Formula  System  Method  Sc height above the topmost atoms of the clean surface [angstrom]  off-centre displacement of the scandium atom [angstrom]  Nearest Sc–Al separation [angstrom]  Nearest Sc–Ti separation [angstrom]  Bader charge on Sc [e]  Largest shift in a host atom's position [angstrom]
Sc_Al point defect in the uppermost plane of the Al-terminated (110) facet of γ-TiAl  Miller indices in the 4-atom cell setting  rev-vdW-DF2  0.40  0.40  2.91  3.01  1.02  0.08